First-principles data

Ag₄Cd₂GeS₄Se₄Si (Amm2) was studied in HSE06, where its density equals 5.085 g/cm³, its mean distance to the nearest neighbour equals 2.364 Å, its lattice constant a equals 8.001 Å, its lattice constant b equals 8.209 Å, its lattice constant c equals 11.94 Å and its mean distance from Si to its 4 nearest neighbours equals 2.214 Å.

Within HSE06, AlAsGaSb (Cmmm) is found to have a density of 4.453 g/cm³, a mean distance to the nearest neighbour of 2.519 Å, a lattice constant a of 10.02 Å, a lattice constant b of 10.41 Å, a lattice constant c of 4.193 Å and a mean distance from Al to its 4 nearest neighbours of 2.554 Å.